DFT results

Calculations on AgAuZnCl$_4$ in I$\bar{4}$, No. 82 with DFT (PBEsol) yield a computed E$_{gap}$ of 1.4 eV.